DFT results

* PbTiO₃ perovskite, film orientation: (001), biaxial strain: -1%, SG: P4mm, axes: pseudocubic, a ≤ b: PBEsol on r²SCAN+rVV10 geometries (remark: this method missed its lab check; functionals give different space groups) optical relative permittivity parallel to a 7.53, ε^∞_bb 7.53, clamped-ion dielectric constant in the c direction 7.07
* rutile-type TiO₂ with 1 Ge substituted for Ti per 8 formula units, coherent epitaxial (101) film on IrO₂ substrate, space group P-1, parent rutile axes: DFT-PBEsol (remark: the same calculation in PBEsol on the r2SCAN+rVV10 structure missed its lab check) optical relative permittivity parallel to a 6.94, ε^∞_bb 6.72, clamped-ion dielectric constant in the c direction 8.15
* rutile TiO₂ with 2 Ti replaced by Al and 1 oxygen vacancy in a supercell of 16 formula units, most stable configuration found, (101)-oriented film at 50% of the strain needed to lattice-match SnO₂, P1 symmetry, axes of the ideal rutile cell: DFT (LDA) (remark: the same calculation in PBEsol on the r2SCAN+rVV10 structure missed its lab check; the rutile cell can't hold a distortion that may lower it; for one orientation of the dopants) optical relative permittivity parallel to a 6.05, ε^∞_bb 6.06, clamped-ion dielectric constant in the c direction 7.54
* rutile TiO₂ with 2 Ti replaced by Ga and 1 oxygen vacancy in a supercell of 16 formula units, lowest-energy configuration in the search, zero-stress geometry, symmetry Cm, a ≤ b along the parent rutile axes: DFT-PBEsol (remark: the same calculation in PBEsol on the r2SCAN+rVV10 structure missed its lab check) optical relative permittivity parallel to a 6.38, ε^∞_bb 6.38, clamped-ion dielectric constant in the c direction 7.69